{"compound": "low-density amorphous InGaZnO4 (4.75 g/cm³)", "system": "O atom (neighbours Ga at 1.84 Å (which has 3 O), In at 2.12 Å (5 O), In at 2.13 Å (6 O); 2.94 Å from the defect) at an O vacancy (charge 0; the missing O was bonded to 2 Ga and 1 Zn; nearest metals Zn at 1.3 Å, Ga at 1.6 Å, Ga at 1.7 Å, Ga at 3.5 Å and In at 3.8 Å)", "method": "LAK on r2SCAN geometries", "remark": "such values missed their lab check; a learned potential made the glass", "quadrupole coupling C_Q of ¹⁷O [MHz]": 4.57, "field-gradient asymmetry η": 0.49}